| Compound | Space group | Theory | Average DOS within approximately ±0.2 eV of the Fermi level [states/eV per atom] | Voigt–Reuss–Hill shear modulus [GPa] | Young's modulus (Voigt–Reuss–Hill average) [GPa] | Second-order elastic constant C11 [GPa] | Second-order elastic constant C12 [GPa] | Second-order elastic constant C44 [GPa] |
|---|---|---|---|---|---|---|---|---|
| Cd3MgO | Pm-3m | HSEsol+SOC | 0.333 | 7.65 | 22.14 | 71.76 | 67.65 | 16.90 |